DFT results

[r²SCAN] Si2N2O in Cmc21, N on O's site next to O on N's site, charge 0: atoms-in-molecules (AIM) charge of one oxygen atom 2.6 Å from the defect's center = -1.64 e, atoms-in-molecules (AIM) charge of one silicon atom 2.7 Å from the defect's center = 3.09 e, atoms-in-molecules (AIM) charge of one nitrogen atom 2.8 Å from the defect's center = -2.30 e, atoms-in-molecules (AIM) charge of one silicon atom 3.0 Å from the defect's center = 3.14 e, atoms-in-molecules (AIM) charge of one nitrogen atom 3.2 Å from the defect's center = -2.31 e, atoms-in-molecules (AIM) charge of one nitrogen atom 3.5 Å from the defect's center = -2.30 e
[r²SCAN] ZnGaInO4 in P2/m, N interstitial, Ga and Zn ordered in rows, charge +3: avg. Bader charge (2 O sites, 1.3 Å from defect center) = -0.70 e, atoms-in-molecules (AIM) charge of one indium atom 2.3 Å from the defect's center = 1.96 e, atoms-in-molecules (AIM) charge of one gallium atom 2.5 Å from the defect's center = 1.91 e, avg. Bader charge (2 O sites, 2.6 Å from defect center) = -1.26 e, avg. Bader charge (2 O sites, 3.0 Å from defect center) = -1.27 e, atoms-in-molecules (AIM) charge of one zinc atom 3.0 Å from the defect's center = 1.32 e
[r²SCAN] W in Im-3m, O diffusing interstitially, at the highest saddle for diffusion in three dimensions, O next to 5 W: QTAIM atomic charge q(O) = -1.30 e, oxygen atomic volume V from Bader partitioning = 7.7 Å^3
[r2SCAN on r2SCAN+rVV10 geometries] clean C54-TiSi2(001), O atom (bonded to N, and to Ti of the surface) of intact adsorbed N2O, coverage 0.64 per nm² (remark: the thin slab distorts; the surface is metastable, as it has a lower form; at best metastable, as a reacted form is lower): O Bader charge (ground state) = -0.67 e, Bader charge on O in the core-hole state, including the charge of the hole = -0.46 e, core-hole-induced increase in the adsorbate's Bader electron count (overestimates CT) = 0.67
[r²SCAN] cubic Y2O3 in Ia-3, Ti on Y's site, charge +1, on the Y site with 6 O at 2.28 Å: avg. Bader charge (6 O sites, 2.0 Å from defect center) = -1.39 e, avg. Bader charge (6 Y sites, 3.5 Å from defect center) = 2.20 e, avg. Bader charge (3 Y sites, 4.0 Å from defect center) = 2.20 e
[r2SCAN on r2SCAN+rVV10 geometries] fluorinated monoclinic HfO2(-111), with 18.3 F per nm², O atom (bonded to Mo, and to Hf of the surface) of intact adsorbed MoO2Cl2, coverage 0.76 per nm² (remark: the surface is metastable, as it has a lower form; a bond of the surface opens): O Bader charge (ground state) = -0.97 e, Bader charge on O in the core-hole state, including the charge of the hole = -0.64 e, core-hole-induced increase in the adsorbate's Bader electron count (overestimates CT) = 0.16
[r2SCAN on r2SCAN+rVV10 geometries] TiN(111) with a mixed O/OH termination (O:OH = 2:1) filling all sites of the next N layer, surface O atom (bonded to 3 Ti, and to Al of the adsorbate; level with the adsorbate-free surface's top heavy atom) beside reacted AlMe2(OiPr) (turned into C5H14AlO (with H from the slab, on O)), coverage 1.08 per nm² (remark: an idealized termination; other products may be lower): O Bader charge (ground state) = -1.46 e, Bader charge on O in the core-hole state, including the charge of the hole = -0.91 e
[r2SCAN on r2SCAN+rVV10 geometries] adsorbate-free Cu(111), O atom (bonded to H and C, and to Cu of the surface) of intact adsorbed ethylene glycol, coverage 1.14 per nm²: O Bader charge (ground state) = -1.20 e, Bader charge on O in the core-hole state, including the charge of the hole = -0.85 e, core-hole-induced increase in the adsorbate's Bader electron count (overestimates CT) = 0.36
[r2SCAN on r2SCAN+rVV10 geometries] (0001) face of wurtzite-structure ZnO after hydroxylation, carrying 5.6 OH bridges per nm², surface O atom (bonded to H and Zn, and to Al of the adsorbate; 0.7 Å above the adsorbate-free surface's top heavy atom) beside the adsorbed product of the step O-H* + AlCl3 → O-AlCl2* + HCl, coverage 0.92 per nm² (remark: the slab has an unscreened polarization field; the product may have lower forms): O Bader charge (ground state) = -1.43 e, Bader charge on O in the core-hole state, including the charge of the hole = -0.86 e
[r²SCAN] a-HfO2 between tungsten (110) contacts, O atom (bonded to 2 Hf at 2.15 to 2.26 Å and 3 W at 2.20 to 2.58 Å; 1.6 Å into the amorphous HfO2 from the electrode's outer plane) in a stack (remark: one small model of the interface; the stack has a lower, rebuilt form): O Bader charge (ground state) = -1.35 e, number of extra electrons on the core-ionised atom in bands within approximately 1 eV of the Fermi level = -0.01
[r2SCAN on r2SCAN+rVV10 geometries] α-cristobalite SiO2(101) with 4.9 Q³ silanols/nm², surface O atom (bonded to Si, and to V of the adsorbate; 0.4 Å below the adsorbate-free surface's top heavy atom) beside the adsorbed product of the step O-H* + VO(OiPr)3 → O-VO(OiPr)2* + iPrOH, coverage 0.61 per nm² (remark: the product may have lower forms): O Bader charge (ground state) = -1.36 e, Bader charge on O in the core-hole state, including the charge of the hole = -0.81 e
[r²SCAN] rhombohedral AlLaO3, H interstitial, charge +1: atoms-in-molecules (AIM) charge of one oxygen atom 1.0 Å from the defect's center = -1.48 e, atoms-in-molecules (AIM) charge of one oxygen atom 1.7 Å from the defect's center = -1.54 e, atoms-in-molecules (AIM) charge of one aluminum atom 2.0 Å from the defect's center = 2.51 e, atoms-in-molecules (AIM) charge of one oxygen atom 2.2 Å from the defect's center = -1.56 e, atoms-in-molecules (AIM) charge of one aluminum atom 2.4 Å from the defect's center = 2.52 e, avg. Bader charge (2 La sites, 2.4 Å from defect center) = 2.13 e
[r2SCAN on r2SCAN+rVV10 geometries] amorphous Al2O3 with a surface OH density of 7.2 nm⁻², surface O atom (bonded to 3 Al; accepting an H bond from O; 2.9 Å below the adsorbate-free surface's top heavy atom) beside intact adsorbed GaMe3, coverage 0.90 per nm² (remark: one small patch, and a learned potential made the glass; the surface is metastable, as it has a lower form; a bond of the surface opens): O Bader charge (ground state) = -1.63 e, Bader charge on O in the core-hole state, including the charge of the hole = -0.94 e
[r²SCAN] 4H-SiC in P63mc, O interstitial, 4H polytype, charge 0, on the C site with 4 Si at 1.88 to 1.90 Å, atom: O with 1 C at 1.41 Å and 2 Si at 1.59 to 2.00 Å, part of the defect: net Bader charge on O in the ground state = -1.47 e
[r2SCAN on r2SCAN+rVV10 geometries] bare RuAl(110), O atom (bonded to Al and 2 Ru of the surface; one of 3 alike) of reacted O3 (split into 3 × O (on Al and Ru)), coverage 1.00 per nm² (remark: other products may be lower): O Bader charge (ground state) = -1.16 e, Bader charge on O in the core-hole state, including the charge of the hole = -0.80 e, core-hole-induced increase in the adsorbate's Bader electron count (overestimates CT) = 0.65, range of initial-state O 1s core-level shifts among like atoms (max − min) = 0.20 eV
[r²SCAN] cubic Sc2O3 in Ia-3, F on O's site next to interstitial H, charge 0, atom: O with 4 Sc at 2.03 to 2.18 Å, 4.2 Å from the defect: net Bader charge on O in the ground state = -1.37 e, O Bader charge variation ΔQ with respect to the perfect lattice = 0.01 e